Computed values

| Formula | Space group | Theory | Result |
|---|---|---|---|
| SiPN3 | C2/m, #12 | r2SCAN | mass per unit volume 4.00 g cm⁻³; signed distance to the hull of all other phases (positive above) 103 meV per atom; cohesive energy E_c 5.20 eV atom⁻¹ |
| LiSrP | P63/mmc, #194 | r2SCAN | mass per unit volume 3.13 g cm⁻³; signed distance to the hull of all other phases (positive above) -69 meV per atom; cohesive energy E_c 3.41 eV atom⁻¹ |
| LaCo2 | Cmcm, #63 | PBE | mass per unit volume 8.59 g cm⁻³; signed distance to the hull of all other phases (positive above) 64 meV per atom; cohesive energy E_c 4.77 eV atom⁻¹; total DOS at the Fermi energy 0.90 per eV per atom |
| Mg4CoO5 | I4/m, #87 | r2SCAN+U | mass per unit volume 4.19 g cm⁻³; signed distance to the hull of all other phases (positive above) 1 meV per atom |